Computed values

Crystal & Space group & System & Functional & Remark & Result \\
\hline
MoGe2 & - & (001) film, about 8 Å thick, with As for the outermost Ge & GGA-PBEsol & doubtful & density of states N(E) averaged over approximately E_F ± 0.2 eV 0.709 states/eV per atom \\
FeSe & P4/nmm & sheet, 3 layers & GGA-PBE & doubtful & density of states N(E) averaged over approximately E_F ± 0.2 eV 0.741 states/eV per atom \\
TiNiGe2 & Pmn21 & - & r²SCAN & - & density of states N(E) averaged over approximately E_F ± 0.2 eV 0.434 states/eV per atom \\
CuAl2-type In2Ag & - & - & GGA-PBEsol & - & density of states N(E) averaged over approximately E_F ± 0.2 eV 0.417 states/eV per atom \\
Zr2CN & R-3m & (11-20) surface, 8.2 Å film & r²SCAN & - & density of states N(E) averaged over approximately E_F ± 0.2 eV 0.297 states/eV per atom \\
orthorhombic NiPd2Co & No. 47 & (110) surface, d_slab = 6.4 Å & LDA & - & density of states N(E) averaged over approximately E_F ± 0.2 eV 1.422 states/eV per atom; spin polarization near the Fermi level -69.02 % \\
hexagonal FeCo & No. 187 & (11-20) surface, d_slab = 8.6 Å & r²SCAN & doubtful & density of states N(E) averaged over approximately E_F ± 0.2 eV 2.139 states/eV per atom \\
orthorhombic Co3Ir2 & No. 71 & - & BLYP & - & density of states N(E) averaged over approximately E_F ± 0.2 eV 1.302 states/eV per atom; spin polarization near the Fermi level -27.19 %; highest spin magnetic moment among all atomic sites 1.613 μ_B \\
HfTaB2 & P4/mmm & (110) surface, 7.0 Å film & GGA-PBEsol & doubtful & density of states N(E) averaged over approximately E_F ± 0.2 eV 0.681 states/eV per atom \\
Co4HfZrSi4 & C2/m & - & WC & - & density of states N(E) averaged over approximately E_F ± 0.2 eV 0.532 states/eV per atom \\
tetragonal SnCuO2 & No. 99 & sheet, 2-layer-thick film & PBE+U & doubtful & density of states N(E) averaged over approximately E_F ± 0.2 eV 0.348 states/eV per atom \\
omega-phase titanium & - & (10-10) surface, d_slab = 18.5 Å & GGA-PBE & - & density of states N(E) averaged over approximately E_F ± 0.2 eV 1.137 states/eV per atom \\
cubic ZnAgMg2 & No. 225 & (110) surface, d_slab = 14.1 Å & r²SCAN & - & density of states N(E) averaged over approximately E_F ± 0.2 eV 0.313 states/eV per atom \\
Ti2HfCN2 & Imm2 & (010) surface, 6.5 Å film & GGA-PBEsol & - & density of states N(E) averaged over approximately E_F ± 0.2 eV 0.349 states/eV per atom \\
orthorhombic tantalum monoboride & No. 63 & (001) surface, d_slab = 9.4 Å & r²SCAN & - & density of states N(E) averaged over approximately E_F ± 0.2 eV 0.250 states/eV per atom \\
α-thorium disilicide & - & (110) surface, d_slab = 5.8 Å & r²SCAN & - & density of states N(E) averaged over approximately E_F ± 0.2 eV 0.544 states/eV per atom \\
FeNiB & Ima2 & - & GGA-PBEsol & - & density of states N(E) averaged over approximately E_F ± 0.2 eV 0.789 states/eV per atom; spin polarization near the Fermi level -37.49 %; highest spin magnetic moment among all atomic sites 1.863 μ_B \\
HfZr & R-3m & (10-10) surface, 3.6 Å film & GGA-PBEsol & - & density of states N(E) averaged over approximately E_F ± 0.2 eV 1.686 states/eV per atom \\
orthorhombic Al2Ni & No. 71 & (001) surface, d_slab = 8.0 Å & GGA-PBEsol & - & density of states N(E) averaged over approximately E_F ± 0.2 eV 0.521 states/eV per atom \\
monoclinic ordered Zr0.5Ti0.5Se2 & No. 10 & sheet, 2-layer-thick film & LDA & doubtful & density of states N(E) averaged over approximately E_F ± 0.2 eV 0.182 states/eV per atom \\
orthorhombic copper germanium selenide & - & (010) surface, d_slab = 11.9 Å & r²SCAN & doubtful & density of states N(E) averaged over approximately E_F ± 0.2 eV 0.126 states/eV per atom \\
C54-titanium disilicide & - & (001) surface, d_slab = 6.4 Å & r²SCAN & - & density of states N(E) averaged over approximately E_F ± 0.2 eV 0.840 states/eV per atom \\
tetragonal CuW & No. 123 & - & GGA-PBEsol & - & density of states N(E) averaged over approximately E_F ± 0.2 eV 0.787 states/eV per atom; average Fermi velocity 4.879 10⁵ m/s \\
L12 La3In & Pm-3m & - & GGA-PBE & - & density of states N(E) averaged over approximately E_F ± 0.2 eV 1.470 states/eV per atom \\
tetragonal gallium antimonide & No. 119 & (100) surface, d_slab = 13.6 Å & GGA-PBEsol & - & density of states N(E) averaged over approximately E_F ± 0.2 eV 0.447 states/eV per atom \\
Be2GaTi3 & P-3m1 & (10-10) surface, 3.7 Å film & GGA-PBE & - & density of states N(E) averaged over approximately E_F ± 0.2 eV 1.179 states/eV per atom \\
2H-elemental silver & - & (0001) surface, d_slab = 11.8 Å & SCC-DFTB (tight binding) & - & density of states N(E) averaged over approximately E_F ± 0.2 eV 0.354 states/eV per atom \\
NiAs-type PtSb & - & (10-10) surface, d_slab = 7.3 Å & GGA-PBE & - & density of states N(E) averaged over approximately E_F ± 0.2 eV 0.743 states/eV per atom \\
MgLiSn & F-43m & (110) surface, 4.5 Å film & AM05 & - & density of states N(E) averaged over approximately E_F ± 0.2 eV 0.793 states/eV per atom \\
monoclinic In2MgSb & No. 8 & (010) surface, d_slab = 10.3 Å & PBE+D3(BJ) & - & density of states N(E) averaged over approximately E_F ± 0.2 eV 0.409 states/eV per atom \\
cubic actinium dihydride & No. 225 & (111) surface, d_slab = 16.9 Å & r²SCAN+rVV10 & - & density of states N(E) averaged over approximately E_F ± 0.2 eV 0.229 states/eV per atom \\
hexagonal CoRe3 & No. 194 & (10-10) surface, d_slab = 4.6 Å & GGA-PBEsol & - & density of states N(E) averaged over approximately E_F ± 0.2 eV 1.033 states/eV per atom \\